When an In atom (bonded to 6 O at 2.03 to 2.27 Å) in amorphous InGaZnO4 generated with a cooling rate of 270 K/ps (quenched structure 3, no defects) is calculated with r²SCAN with semicore states (remark: such values missed their lab check, which had only other elements; a learned potential made the glass), the C_Q(¹¹⁵In) is 241 MHz.